Simulation summary

r2SCAN+rVV10 run on CuAl2Sn2P5 (space group C2) finished: volume per atom = 22 A^3/atom
DFT-r2SCAN run on Sc2Te3 (space group Fddd) finished: net spin moment = 0.0 μB per atom
DFT-r2SCAN run on Hf6MnCo9Si2 (space group P-3m1) finished: ρ_calc = 11.62 g/cc, cohesive energy Ec = 5.61 eV/atom, total density of states (TDOS) at EF = 0.58 per eV per atom
DFT-r2SCAN run on MoCuSi2 (space group C2/m) finished: net spin moment = 0.0 μB per atom
DFT-r2SCAN run on Co4Ge5 (space group Pnma) finished: ρ_calc = 7.93 g/cc, energy relative to the most stable decomposition products = 127 meV/atom, cohesive energy Ec = 4.22 eV/atom, total density of states (TDOS) at EF = 0.20 per eV per atom
DFT-r2SCAN run on CsCuHfS3 (space group Pnma) finished: bulk modulus B0 = 42 GPa
r2SCAN+rVV10 run on NbMoMn3P5 (space group Pmn2_1) (remark: the magnetic order is undecided) finished: net spin moment = 0.0 μB per atom
DFT-r2SCAN run on Ba3Cu3Ge20 (space group Pm-3n) finished: net spin moment = 0.0 μB per atom